Relaxed structures from a DFT study of Cu on Ga's site at the Ga core of the 30° Shockley partial in GaSb (F-43m)

They can include metastable forms and reference structures, such as a clean host or a free molecule. Learned potentials proposed many of the starting structures, and made any amorphous part.

The defect in the dipole's cell (CuGa287Sb288), relaxed in r2SCAN:
576
Lattice="23.1983 -21.2788 1.0439 21.9976 21.2788 -0.9209 0 0 17.3492" pbc="T T T"
Sb 13.515 10.177 -0.385
Ga 16.041 11.053 -0.252
Ga 31.076 11.07 -0.317
Sb 18.607 6.639 -0.193
Sb 26.135 6.623 -0.152
Ga 21.118 7.513 -0.157
Ga 28.631 7.502 -0.208
Sb 21.086 10.168 -0.178
Sb 28.595 10.155 -0.224
Ga 23.593 11.047 -0.171
Sb 16.066 13.716 -0.233
Ga 18.588 14.597 -0.156
Ga 26.091 14.588 -0.17
Sb 23.717 3.085 -0.062
Ga 18.676 3.986 -0.118
Ga 26.211 3.97 -0.083
Sb 23.591 13.704 -0.142
Sb 26.117 17.243 -0.096
Sb 18.649 17.256 -0.077
Ga 21.173 18.151 -0.044
Sb 21.349 -0.448 0.084
Sb 29.053 -0.435 0.12
Ga 23.84 0.432 0.074
Ga 16.465 0.451 0.064
Ga 31.615 0.476 0.094
Ga 21.503 -3.1 0.201
Sb 14.02 -0.481 0.15
Ga 14.038 -3.143 0.303
Ga 29.094 -3.092 0.297
Sb 31.692 -7.508 0.443
Ga 11.61 -6.824 0.495
Ga 34.205 -6.561 0.546
Sb 11.628 -4.211 0.504
Sb 34.241 -3.878 0.466
Sb 9.078 -7.578 0.634
Ga 6.605 -3.132 0.764
Ga 36.803 -3.017 0.863
Sb 6.644 -0.454 0.925
Ga 4.206 0.479 1.033
Sb 44.588 -0.461 1.162
Sb 36.825 -0.371 1.18
Ga 42.113 0.443 1.213
Sb 4.563 3.119 1.294
Ga 7.12 3.985 1.369
Sb 7.178 6.646 1.476
Ga 37.325 4.12 1.595
Sb 37.374 6.743 1.64
Ga 9.715 7.495 1.694
Sb 12.362 3.044 1.831
Ga 32.366 7.574 1.791
Sb 32.342 10.211 1.821
Ga 12.254 11.091 1.757
Sb 34.921 3.149 1.914
Sb 14.813 6.634 1.866
Sb 17.31 10.177 1.932
Sb 10.364 -0.673 1.998
Ga 14.869 3.975 1.953
Ga 29.956 3.977 2.026
Sb 22.377 6.626 2.022
Sb 29.895 6.634 1.95
Ga 17.331 7.518 1.96
Ga 24.879 7.504 2.015
Sb 24.844 10.158 1.995
Ga 27.343 11.037 1.952
Ga 19.826 11.054 1.987
Sb 19.837 13.713 2.016
Sb 27.331 13.688 1.979
Ga 22.348 14.595 2.038
Sb 19.948 3.093 2.076
Sb 27.471 3.088 2.089
Ga 22.45 3.973 2.091
Sb 22.397 17.252 2.118
Ga 24.904 18.15 2.101
Sb 25.144 -0.454 2.23
Ga 27.637 0.435 2.199
Ga 22.767 -17.266 2.329
Sb 17.616 -0.448 2.294
Ga 12.735 0.437 2.263
Ga 20.104 0.444 2.253
Sb 20.267 -18.168 2.352
Sb 22.833 -14.61 2.418
Ga 25.343 -13.725 2.434
Ga 22.837 -6.635 2.443
Sb 22.778 -3.982 2.378
Ga 17.758 -3.101 2.398
Ga 25.282 -3.105 2.388
Ga 17.868 -13.684 2.479
Sb 25.37 -11.066 2.471
Sb 17.864 -11.039 2.513
Ga 20.361 -10.164 2.467
Ga 27.885 -10.187 2.522
Sb 20.336 -7.513 2.454
Sb 27.883 -7.527 2.502
Ga 15.316 -6.657 2.531
Sb 15.276 -4.004 2.48
Sb 30.378 -3.976 2.501
Sb 32.761 -0.418 2.46
Ga 30.4 -6.639 2.587
Ga 10.336 -3.261 2.61
Ga 32.904 -3.07 2.597
Cu 34.986 0.713 2.595
Sb 32.94 -11.104 2.69
Ga 12.85 -10.214 2.653
Sb 12.836 -7.573 2.688
Sb 35.471 -7.509 2.745
Ga 7.825 -6.714 2.822
Sb 7.84 -4.071 2.88
Ga 38.001 -6.65 2.964
Sb 38.049 -3.989 3.025
Ga 8.106 0.452 2.985
Ga 40.591 -3.12 3.137
Sb 3.042 -0.461 3.207
Sb 40.8 -0.455 3.331
Ga 38.314 0.44 3.282
Ga 0.568 0.453 3.265
Sb 8.432 3.066 3.524
Sb 38.551 3.105 3.679
Ga 36.112 7.575 3.831
Ga 11 3.881 3.923
Ga 33.612 4.211 3.935
Sb 10.995 6.571 3.896
Sb 33.585 6.811 3.98
Ga 13.516 7.498 4.009
Sb 13.516 10.176 3.955
Ga 31.095 11.055 4.02
Sb 18.601 6.63 4.146
Ga 28.639 7.518 4.121
Sb 28.6 10.169 4.111
Ga 16.037 11.064 4.087
Sb 16.053 13.733 4.105
Sb 16.156 3.09 4.166
Sb 31.207 3.104 4.19
Ga 18.671 3.974 4.224
Ga 26.208 3.97 4.249
Sb 26.145 6.625 4.182
Ga 21.113 7.509 4.182
Sb 21.088 10.166 4.158
Ga 23.595 11.048 4.166
Sb 23.603 13.706 4.194
Ga 18.577 14.603 4.183
Ga 26.107 14.593 4.166
Sb 26.155 17.252 4.238
Sb 23.718 3.087 4.271
Sb 18.628 17.263 4.265
Ga 21.149 18.154 4.296
Sb 28.773 -0.469 4.437
Sb 21.402 -0.449 4.408
Ga 16.298 0.446 4.432
Ga 23.889 0.437 4.392
Ga 31.219 0.425 4.415
Sb 23.995 -18.163 4.493
Ga 19.036 -17.269 4.542
Ga 26.517 -17.265 4.515
Ga 21.515 -3.101 4.537
Sb 13.795 -0.475 4.544
Sb 19.085 -14.611 4.627
Sb 26.591 -14.609 4.607
Ga 21.583 -13.723 4.596
Sb 21.599 -11.065 4.633
Ga 24.105 -10.185 4.636
Sb 24.088 -7.529 4.622
Ga 19.079 -6.64 4.625
Sb 19.023 -3.988 4.564
Sb 26.546 -4.001 4.582
Ga 14.012 -3.124 4.644
Ga 29.055 -3.113 4.627
Ga 29.115 -13.732 4.678
Sb 29.152 -11.068 4.705
Ga 16.607 -10.173 4.692
Sb 16.585 -7.526 4.686
Ga 26.598 -6.656 4.654
Sb 14.12 -11.073 4.789
Ga 31.677 -10.192 4.832
Sb 31.69 -7.518 4.782
Ga 11.547 -6.649 4.842
Sb 34.233 -3.935 4.811
Ga 34.215 -6.609 4.892
Sb 11.524 -3.978 4.856
Sb 9.073 -7.575 4.974
Ga 6.667 -3.145 5.096
Ga 36.779 -3.084 5.185
Sb 6.912 -0.479 5.203
Ga 34.661 0.72 5.166
Ga 4.411 0.45 5.324
Sb 44.467 -0.455 5.515
Sb 37.035 -0.421 5.463
Ga 41.975 0.452 5.565
Sb 4.592 3.107 5.62
Ga 7.135 3.977 5.688
Sb 7.189 6.641 5.801
Ga 37.33 4.042 5.867
Sb 34.826 3.23 6.037
Sb 37.351 6.687 5.97
Ga 9.722 7.493 6.025
Ga 12.257 11.085 6.1
Sb 12.325 3.025 6.189
Sb 14.802 6.617 6.21
Ga 32.351 7.585 6.191
Sb 32.339 10.219 6.19
Ga 14.852 3.951 6.299
Ga 29.932 3.994 6.33
Sb 29.879 6.647 6.293
Ga 17.323 7.507 6.297
Ga 24.883 7.502 6.349
Sb 17.308 10.17 6.263
Sb 24.844 10.155 6.332
Ga 19.826 11.049 6.321
Ga 27.342 11.032 6.293
Sb 19.84 13.709 6.345
Sb 27.327 13.682 6.324
Sb 19.954 3.092 6.412
Sb 27.455 3.087 6.431
Ga 22.454 3.971 6.429
Sb 22.381 6.624 6.357
Ga 22.352 14.595 6.368
Sb 22.404 17.254 6.44
Ga 24.912 18.155 6.422
Sb 32.648 -0.411 6.52
Sb 17.65 -0.453 6.566
Sb 25.088 -0.461 6.607
Ga 20.131 0.443 6.551
Ga 27.561 0.434 6.599
Sb 20.242 -18.168 6.701
Ga 22.752 -17.268 6.674
Sb 22.768 -3.992 6.722
Ga 17.76 -3.105 6.722
Ga 25.269 -3.113 6.731
Sb 22.822 -14.612 6.758
Ga 17.845 -13.711 6.808
Ga 25.333 -13.722 6.774
Sb 25.365 -11.065 6.809
Ga 20.348 -10.179 6.807
Sb 20.325 -7.525 6.799
Sb 27.88 -7.527 6.839
Ga 22.826 -6.646 6.785
Sb 15.279 -4.008 6.801
Sb 30.362 -3.975 6.834
Ga 12.575 0.421 6.765
Sb 17.85 -11.06 6.851
Ga 27.882 -10.187 6.863
Ga 15.322 -6.661 6.858
Ga 30.399 -6.64 6.922
Ga 32.879 -3.054 6.89
Sb 32.942 -11.107 7.027
Ga 12.849 -10.217 6.957
Sb 12.839 -7.578 6.954
Sb 35.471 -7.518 7.098
Ga 10.308 -3.259 7.136
Ga 7.82 -6.726 7.168
Ga 37.992 -6.633 7.309
Sb 7.819 -4.086 7.253
Sb 38.025 -3.961 7.392
Ga 40.57 -3.107 7.481
Sb 3.086 -0.452 7.459
Ga 0.604 0.455 7.525
Ga 7.939 0.477 7.49
Sb 10.293 -0.667 7.748
Sb 40.668 -0.436 7.711
Ga 38.15 0.503 7.808
Sb 8.394 3.088 7.881
Sb 38.48 3.146 8.049
Sb 10.985 6.578 8.238
Ga 36.108 7.561 8.166
Ga 10.978 3.893 8.272
Ga 33.625 3.998 8.31
Sb 33.625 6.66 8.304
Ga 13.511 7.497 8.349
Sb 13.518 10.173 8.294
Ga 16.041 11.06 8.417
Ga 31.075 11.069 8.367
Sb 16.063 13.727 8.433
Sb 16.177 3.087 8.504
Sb 31.16 3.123 8.516
Sb 18.611 6.636 8.481
Sb 26.133 6.623 8.525
Ga 21.122 7.511 8.519
Ga 28.626 7.506 8.471
Sb 21.088 10.167 8.495
Sb 28.593 10.157 8.455
Ga 23.595 11.045 8.505
Sb 23.592 13.702 8.532
Ga 18.587 14.602 8.511
Ga 26.092 14.586 8.505
Sb 23.713 3.083 8.616
Ga 18.681 3.983 8.559
Ga 26.206 3.97 8.595
Sb 26.117 17.242 8.577
Sb 18.645 17.262 8.585
Ga 21.168 18.157 8.622
Sb 28.889 -0.456 8.741
Ga 16.471 0.45 8.743
Ga 31.365 0.485 8.672
Sb 24.006 -18.165 8.819
Ga 26.527 -17.267 8.839
Sb 14.025 -0.48 8.829
Sb 21.343 -0.452 8.765
Ga 23.831 0.431 8.758
Ga 18.999 -17.271 8.883
Sb 26.597 -14.611 8.934
Ga 21.572 -13.727 8.934
Sb 19.006 -3.988 8.905
Sb 26.55 -3.993 8.92
Ga 21.5 -3.104 8.878
Sb 19.068 -14.612 8.967
Ga 29.123 -13.741 9.008
Sb 21.598 -11.069 8.971
Sb 29.155 -11.074 9.04
Ga 16.592 -10.186 9.03
Ga 24.104 -10.185 8.975
Sb 16.566 -7.534 9.027
Sb 24.093 -7.529 8.959
Ga 26.603 -6.65 8.991
Ga 19.062 -6.643 8.965
Ga 14.04 -3.143 8.979
Ga 29.06 -3.107 8.968
Sb 14.095 -11.067 9.124
Sb 31.687 -7.513 9.12
Sb 34.22 -3.89 9.137
Ga 31.678 -10.19 9.168
Ga 11.611 -6.825 9.173
Ga 34.205 -6.576 9.223
Sb 11.629 -4.212 9.181
Sb 9.079 -7.579 9.315
Ga 6.606 -3.133 9.439
Ga 36.768 -3.035 9.575
Sb 6.644 -0.455 9.595
Ga 4.205 0.478 9.698
Sb 44.551 -0.452 9.808
Ga 42.061 0.45 9.848
Sb 36.9 -0.384 10.011
Sb 4.564 3.118 9.967
Ga 7.12 3.986 10.043
Sb 7.178 6.647 10.151
Ga 37.307 4.059 10.277
Sb 37.351 6.697 10.319
Ga 9.715 7.495 10.368
Ga 12.255 11.092 10.433
Sb 12.363 3.044 10.506
Sb 34.828 3.215 10.51
Sb 14.814 6.633 10.542
Ga 32.366 7.558 10.481
Sb 32.345 10.198 10.502
Ga 14.87 3.974 10.629
Sb 29.89 6.635 10.63
Ga 17.332 7.518 10.631
Sb 17.311 10.177 10.6
Ga 27.343 11.035 10.633
Sb 10.364 -0.673 10.674
Ga 29.95 3.981 10.72
Sb 22.38 6.624 10.701
Ga 24.883 7.502 10.697
Sb 24.845 10.156 10.673
Ga 19.827 11.055 10.658
Sb 19.837 13.714 10.685
Sb 27.331 13.687 10.657
Ga 22.348 14.598 10.708
Sb 19.953 3.091 10.756
Sb 27.469 3.084 10.77
Ga 22.456 3.97 10.774
Sb 22.395 17.256 10.785
Ga 24.902 18.151 10.771
Sb 25.136 -0.457 10.921
Sb 32.513 -0.442 10.889
Ga 12.734 0.437 10.938
Ga 20.113 0.443 10.94
Ga 27.625 0.432 10.902
Sb 20.245 -18.168 11.024
Ga 22.753 -17.27 10.999
Sb 17.622 -0.448 10.975
Sb 22.826 -14.614 11.09
Ga 25.338 -13.729 11.107
Sb 25.365 -11.071 11.145
Ga 20.35 -10.177 11.142
Sb 20.329 -7.523 11.13
Ga 22.83 -6.642 11.119
Sb 22.773 -3.988 11.056
Ga 17.759 -3.102 11.075
Ga 25.275 -3.11 11.07
Ga 17.846 -13.708 11.155
Sb 17.852 -11.058 11.187
Ga 27.881 -10.192 11.197
Sb 27.875 -7.533 11.176
Ga 15.316 -6.661 11.207
Sb 15.277 -4.006 11.156
Sb 30.352 -3.988 11.176
Ga 32.861 -3.066 11.239
Ga 12.852 -10.223 11.33
Ga 30.39 -6.648 11.263
Ga 10.335 -3.261 11.285
Sb 32.941 -11.103 11.365
Sb 12.837 -7.58 11.364
Sb 35.475 -7.507 11.423
Ga 34.814 0.702 11.351
Ga 7.825 -6.715 11.501
Ga 38.008 -6.655 11.639
Sb 7.839 -4.071 11.556
Sb 38.062 -3.993 11.713
Ga 8.102 0.452 11.658
Ga 40.609 -3.126 11.812
Sb 3.034 -0.458 11.867
Ga 0.556 0.455 11.915
Sb 40.882 -0.47 12.024
Ga 38.419 0.402 12.094
Sb 8.431 3.066 12.198
Sb 38.538 3.088 12.38
Ga 36.116 7.56 12.515
Ga 10.999 3.881 12.597
Sb 10.995 6.571 12.57
Sb 13.516 10.177 12.63
Ga 33.638 4.167 12.685
Sb 33.597 6.774 12.663
Ga 13.515 7.498 12.683
Ga 31.1 11.045 12.701
Sb 16.156 3.089 12.842
Sb 18.6 6.632 12.819
Ga 28.647 7.511 12.811
Sb 21.086 10.168 12.832
Sb 28.603 10.163 12.792
Ga 16.041 11.056 12.757
Ga 23.593 11.051 12.841
Sb 16.061 13.719 12.777
Ga 26.104 14.595 12.84
Sb 31.223 3.089 12.869
Ga 18.671 3.976 12.899
Ga 26.226 3.964 12.941
Sb 26.152 6.62 12.864
Ga 21.112 7.511 12.857
Sb 23.6 13.709 12.867
Ga 18.583 14.595 12.858
Sb 18.639 17.253 12.94
Sb 26.15 17.255 12.911
Sb 23.731 3.086 12.957
Ga 21.157 18.151 12.969
Sb 28.831 -0.458 13.123
Sb 21.419 -0.447 13.098
Ga 16.297 0.445 13.108
Ga 23.915 0.436 13.097
Ga 31.301 0.412 13.086
Sb 23.989 -18.162 13.161
Ga 19.019 -17.269 13.219
Ga 26.513 -17.264 13.185
Sb 19.025 -3.988 13.241
Ga 21.518 -3.1 13.216
Sb 13.794 -0.476 13.219
Sb 19.082 -14.612 13.303
Sb 26.592 -14.607 13.279
Ga 21.582 -13.723 13.27
Sb 21.599 -11.066 13.307
Ga 24.105 -10.183 13.31
Sb 24.09 -7.527 13.297
Ga 26.601 -6.651 13.33
Ga 19.08 -6.641 13.301
Sb 26.551 -3.996 13.26
Ga 14.011 -3.125 13.318
Ga 29.059 -3.105 13.313
Ga 29.116 -13.728 13.352
Sb 29.155 -11.064 13.379
Ga 16.607 -10.178 13.369
Sb 16.586 -7.529 13.361
Sb 14.122 -11.085 13.464
Ga 31.681 -10.183 13.506
Sb 31.699 -7.506 13.455
Ga 11.547 -6.65 13.516
Sb 11.523 -3.98 13.53
Sb 34.248 -3.883 13.468
Ga 34.22 -6.569 13.555
Sb 9.075 -7.582 13.65
Ga 6.662 -3.142 13.77
Ga 36.825 -3.082 13.889
Sb 6.903 -0.476 13.875
Ga 34.926 0.693 13.868
Ga 4.399 0.452 13.993
Sb 44.514 -0.459 14.192
Sb 37.227 -0.465 14.294
Ga 42.043 0.454 14.254
Sb 4.588 3.109 14.292
Ga 7.133 3.977 14.36
Sb 7.189 6.642 14.475
Ga 37.357 4.056 14.579
Sb 37.37 6.697 14.657
Ga 9.721 7.496 14.698
Sb 34.891 3.193 14.774
Ga 12.254 11.098 14.77
Sb 12.323 3.025 14.863
Sb 14.8 6.618 14.884
Ga 32.373 7.56 14.879
Sb 17.307 10.168 14.939
Sb 32.348 10.201 14.866
Ga 14.849 3.952 14.973
Ga 29.98 3.969 15.034
Sb 22.38 6.627 15.032
Sb 29.899 6.628 14.976
Ga 17.322 7.507 14.971
Ga 24.882 7.503 15.024
Sb 24.842 10.157 15.006
Ga 19.825 11.048 14.997
Ga 27.341 11.033 14.968
Sb 19.84 13.707 15.023
Sb 27.325 13.683 14.998
Ga 22.351 14.595 15.044
Sb 19.954 3.094 15.087
Sb 27.491 3.082 15.122
Ga 22.455 3.973 15.105
Sb 22.405 17.253 15.118
Ga 24.912 18.156 15.099
Sb 17.649 -0.453 15.24
Sb 32.804 -0.372 15.181
Ga 20.129 0.445 15.227
Ga 22.753 -17.263 15.345
Sb 25.159 -0.45 15.304
Ga 27.663 0.432 15.316
Sb 20.247 -18.161 15.373
Sb 22.828 -14.607 15.431
Ga 25.338 -13.716 15.447
Sb 22.78 -3.982 15.399
Ga 17.76 -3.105 15.397
Ga 25.284 -3.104 15.412
Ga 12.57 0.421 15.438
Ga 17.859 -13.7 15.489
Sb 17.859 -11.051 15.528
Sb 25.371 -11.059 15.482
Ga 20.356 -10.17 15.483
Ga 27.888 -10.178 15.536
Sb 20.333 -7.517 15.474
Sb 27.891 -7.517 15.512
Ga 15.322 -6.661 15.531
Ga 22.835 -6.637 15.461
Sb 15.279 -4.009 15.475
Sb 30.391 -3.958 15.507
Ga 12.851 -10.216 15.629
Sb 12.839 -7.578 15.626
Ga 30.41 -6.624 15.595
Ga 32.91 -3.018 15.569
Sb 32.942 -11.103 15.701
Sb 35.47 -7.502 15.766
Ga 7.818 -6.724 15.839
Ga 10.305 -3.258 15.809
Sb 7.815 -4.084 15.926
Ga 38.005 -6.662 15.985
Sb 38.054 -4.006 16.07
Sb 3.096 -0.452 16.14
Ga 40.59 -3.12 16.16
Ga 0.619 0.456 16.214
Ga 7.932 0.477 16.164
Sb 10.287 -0.666 16.42
Sb 40.802 -0.457 16.413
Ga 38.332 0.477 16.545
Sb 8.391 3.088 16.554
Sb 38.522 3.144 16.746
Ga 36.116 7.584 16.841
Ga 10.976 3.893 16.946
Sb 10.983 6.578 16.911
Sb 33.652 6.643 16.999
Ga 13.509 7.5 17.021
Ga 33.723 3.973 17.058
Sb 16.174 3.088 17.176
Sb 31.241 3.105 17.22
Sb 24.008 -18.161 17.492
Ga 26.528 -17.265 17.512
Ga 19.019 -17.259 17.566
Sb 19.087 -14.602 17.644
Sb 26.598 -14.609 17.609
Ga 21.586 -13.717 17.61
Sb 21.609 -11.059 17.646
Ga 24.114 -10.174 17.649
Sb 24.106 -7.517 17.634
Ga 19.066 -6.637 17.639
Sb 19.009 -3.984 17.578
Sb 26.577 -3.976 17.595
Ga 29.124 -13.738 17.683
Sb 29.157 -11.071 17.714
Ga 16.599 -10.177 17.705
Sb 16.571 -7.526 17.701
Ga 26.619 -6.636 17.666
Sb 14.1 -11.05 17.797
Ga 31.68 -10.186 17.842
